When an inhibitor layer of butanal (bound by butanal → C4H7O* + ½ H2) on pristine Co(0001) (1.47 nm² of surface per supercell) is calculated with optB88-vdW//r2SCAN+rVV10 (remark: r2SCAN+rVV10 missed its lab check on layers' densities and losses), the incremental reaction energy per molecule from 4.1 to 4.8 molecules per nm² is -1.04 eV, the incremental reaction energy per molecule from 4.8 to 5.4 molecules per nm² is -0.72 eV, the incremental reaction energy per molecule from 5.4 to 6.1 molecules per nm² is -0.41 eV and the incremental reaction energy per molecule from 6.1 to 6.8 molecules per nm² is 1.22 eV.
When a rearranged form of amorphous InGaZnO4 with OH, after adsorbing 0.9 HF per nm² (1.16 nm² cell) is calculated with r2SCAN+rVV10 (remark: one patch of a glass that a learned potential made), the mean QTAIM (Bader) atomic charge of added F bonded to 1 Ga is -0.79 e and the mean bonded F-Ga interatomic distance, added F attached to 1 Ga is 1.836 Å.
We ran r2SCAN+rVV10 on the reaction N-H* + Hf(NMe2)4 → N-Hf(NMe2)3* + HNMe2 (first ligand exchange) on TiN(111), with a full layer of NH in the places of the next N (slab model with a 0.93 nm² lateral cell) (remark: crowded by its periodic images) and found that its d(H–N) at the TS (bond formed) is 1.27 Å, its d(Hf–N) at the TS (bond formed) is 2.40 Å, its TS bond length of the N–H bond that is cleaved is 1.27 Å, its TS bond length of the Hf–N bond that is cleaved is 2.21 Å and its lower bound on the size of the imaginary frequency along the reaction coordinate at the TS is 728 cm^-1.
When the reaction N(surface) + 3 HCl(g) → 3 Cl(surface) + NH3(g) on β-Si$_{3}$N$_{4}$(10$\bar{1}$0) slab, initially clean, following replacement of nitrogen by chlorine (4.5 N nm⁻², 3 Cl for each) (periodic surface cell, 1.32 nm² in area) is calculated with r2SCAN+rVV10 (remark: not checked against measurements; a rebuilt layer, which a real surface needn't reach), the mean ΔE$_{rxn}$ from zero up to this coverage is -4.10 eV and the average reaction energy from 3.0 per nm² to this coverage is -4.33 eV.
When gas-phase ligand exchange between PtF$_{6}$ and Al(CH$_{3}$)$_{3}$ to form Pt(CH$_{3}$)F$_{5}$ and Al(CH$_{3}$)$_{2}$F is calculated with ωB97M-V//ωB97X-D3(BJ) (remark: not checked against measurements; a species has a lower, rearranged form; strong spin-orbit coupling is left out; a species is a high-lying triplet, not what would really form), the ΔH$_{rxn}$ at 298 K is -314.6 kJ mol⁻¹, the reaction Gibbs energy Δ$_{r}$G at 100 °C and 1 bar is -333.5 kJ mol⁻¹, the reaction Gibbs energy Δ$_{r}$G at 200 °C and 1 bar is -338.4 kJ mol⁻¹, the reaction Gibbs energy Δ$_{r}$G at 300 °C and 1 bar is -343.2 kJ mol⁻¹ and the reaction Gibbs energy Δ$_{r}$G at 400 °C and 1 bar is -348.0 kJ mol⁻¹.
When the gas-phase dissociative ionization e⁻ + SiMe(NH2) → SiMe⁺ + NH2 + 2 e⁻ is calculated with ωB97M-V//ωB97X-D3(BJ) (remark: not checked against measurements), the 0 K thermochemical threshold energy is 11.37 eV.
We ran HSE06 + Boltzmann transport with a constant mean free path on gamma titanium monoaluminide (r2SCAN-relaxed structure) (remark: the same calculation in r2SCAN missed its lab check) and found that its n$_{H}$(295 K) from the magnitude of the mean Hall coefficient is 18.7 ×10²² cm⁻³ and its μ$_{Hall}$/ℓ (T = 295 K, MFP ℓ in nm) is 0.346 cm2/V·s.
We ran r2SCAN+rVV10 on Zr(NEtMe)4 adsorbed on a free monolayer of MoS2 (molecular adsorption, coverage 0.72 nm⁻²) and found that its substrate deformation energy E$_{def}$,sub is 0.00 eV, its adsorbate preparation energy is 0.28 eV, its adsorbate-slab interaction energy, excluding deformation energies is -1.15 eV and its dispersion component of the adsorption energy from the nonlocal correlation functional is -0.88 eV.
When F at an interstitial site in indium monophosphide (defects of charge -1, ignoring scattering from mobile carriers) is calculated with PBEsol (partly with r2SCAN force constants) + T-matrix and Boltzmann transport (remark: the same calculation in r2SCAN missed its lab check on dopants that give free carriers; the defect's scattering is probably a little low), the phonon thermal conductivity at 300 K and a defect density of 1 × 10¹⁷ cm⁻³ is 51.1 W/m·K, the κ$_{lat}$(300 K) at a defect concentration of 1×10¹⁸ cm⁻³ is 50.6 W/m·K, the phonon contribution to the thermal conductivity at 300 K with 1 × 10¹⁹ defects per cm³ is 46.3 W/m·K, the lattice contribution to the thermal conductivity at 300 K with 1 × 10²⁰ defects per cm³ is 29.8 W/m·K and the phonon heat conductivity for 1 × 10²¹ defects per cubic centimeter at 300 K is 13.3 W/m·K.
When polar orthorhombic (Pca21) Hf$_{0.5}$Zr$_{0.5}$O$_{2}$ with Mn on 9.38% of the cation sites and compensating vacancies on 4.69% of the O sites (cell and ions relaxed to zero stress, single Zr$_{15}$Hf$_{14}$Mn$_{3}$O$_{61}$ SQS cell) is calculated with r2SCAN+rVV10, the V/N$_{cation}$ is 33.40 Å³, the average anion off-centering along the polar direction, relative to the fluorite sites is 0.238 Å and the net cell spin moment with initial moments aligned parallel is 15 μ_B.
We ran optB88-vdW//rev-vdW-DF2 on the reaction Cu(cyclo[CCHCHCHCH])* → Cu* + cyclo[CCHCHCHCH]* on Al-terminated θ-CuAl2(001) (remark: the same calculation in rev-vdW-DF2 missed its lab check; the saddle has no imaginary mode on a rigid slab; the surface itself rearranges) and found that its forward barrier E$_{a}$,fwd, referenced to the adsorbed reactant is 0.13 eV.
When wurtzite AlN:Zn (12.5% of cation sites) with compensating N vacancies (4.17% of N sites) (cell and ions relaxed to zero stress, single Al$_{42}$Zn$_{6}$N$_{46}$ SQS cell) is calculated with GGA-PBEsol, the clamped static relative permittivity perpendicular to the c axis is 8.50 and the static dielectric constant parallel to c at constant strain, ε$_{∥}$^S is 10.30.
We ran r2SCAN ΔSCF on an In atom (with a share of the trapped electrons; neighbours O at 2.21, 2.28, 2.32, 2.33 and 2.36 Å; nearest metal Ga at 3.23 Å; 1.97 Å from the defect) at an O vacancy (charge 0; the missing O was bonded to 3 In and 1 Zn; nearest metals In at 1.9 Å, In at 2.0 Å, In at 2.4 Å, Zn at 2.7 Å and Ga at 3.6 Å) in amorphous phase of In-Ga-Zn-O with 4:1:1 cation stoichiometry (remark: not checked against measurements; a learned potential made the glass; it may ionize in a larger cell) and found that its ΔE$_{B}$(In 3d) with respect to the pristine-film In average is -0.45 eV.
When an O atom (bonded to 2 Ga and 1 Zn; to 2 Ga and 2 Zn without the defect; 2.92 Å from the defect) at an O vacancy holding one H (charge +1; as H on metal; the missing O was bonded to 2 Ga and 1 Zn; nearest metals Ga at 1.8 Å, Zn at 2.2 Å, Ga at 2.8 Å, Ga at 3.1 Å and Ga at 3.3 Å) in amorphous gallium-zinc oxide (2:1 Ga:Zn) is calculated with HSE06 on r2SCAN geometries (remark: such values missed their lab check; a learned potential made the glass), the nuclear quadrupole coupling constant C_Q of ¹⁷O is 5.32 MHz.
When As solute atom at an O lattice site near the I2 SF on (0001) of zinc monoxide (P6$_{3}$mc, No. 186) (net charge -1 e) is calculated with r2SCAN meta-GGA, the QTAIM charge of As in the site adjacent to the fault plane is -0.89 e, the nearest-neighbour distance of As at the site closest to the fault plane is 2.28 Å, the Bader charge of As far from the fault is -0.92 e and the nearest-neighbor distance of As far from the fault is 2.281 Å.
When the 180° domain wall on (010) in polar orthorhombic (Pca21) Hf0.821Ti0.179O2 (with the tetragonal pattern reversed and the polar layers in register, which is locally Pbca, one random arrangement of 168 sites) is calculated with r2SCAN+rVV10, the single-domain lattice parameter a is 5.216 Å, the lattice constant b (of a single domain) is 4.962 Å and the cell length c (monodomain) is 5.004 Å.